Within one-shot HSE06 on r2SCAN+rVV10 orbitals and geometries, a freestanding HfO$_{2}$ membrane with (010) faces and 6 cation layers, derived from the antipolar orthorhombic Pbca polymorph (Miller indices referred to a 10.0 × 5.2 × 5.0 Å cell, clean surface) (remark: not checked against measurements; the k-mesh can miss a band edge) is found to have an IP (average of both sides) of 9.09 eV, a χ (mean of both faces) of 3.83 eV and a calculated band-gap energy (counting any surface states) of 5.3 eV.
Within r2SCAN+rVV10, an unsupported (011) nanosheet comprising 8 cationic layers of orthorhombic Pca21-ZrO$_{2}$ (c as the polar axis, biaxial strain of +1.5%, no adsorbates, positive and negative faces defined by the unrelaxed slab's polarization) (remark: not checked against measurements; the film left that phase as it relaxed, and what it became depends on the search; the k-mesh can miss a band edge) is found to have an ionization energy (IE) of the surface toward which the polarization points of 6.29 eV, a VBM depth below the vacuum level of the negative polar face of 6.29 eV, an E$_{vac}$ − E$_{CBM}$ at the positive polar face of 2.06 eV, a depth of the conduction band minimum below the vacuum level of the negative polar face of 2.05 eV and a calculated band-gap energy (counting any surface states) of 4.2 eV.
Within one-shot HSE06 on r2SCAN+rVV10 orbitals and geometries, an unsupported (011) nanosheet comprising 8 cationic layers of orthorhombic Pca21-Hf$_{0.5}$Zr$_{0.5}$O$_{2}$ (polarization along the c axis, alternating Hf/Zr layers, coverage of 3 NH$_{3}$ per 37 Å² on each surface) (remark: this method missed its lab check; some molecules are loosely bound and turn easily; sensitive to the arrangement of H; the k-mesh can miss a band edge) is found to have an ionisation energy I from bulk E$_{v}$ at the surface with positive bound charge of 5.58 eV and an IE from the bulk valence band edge (P⁻ face) of 6.51 eV.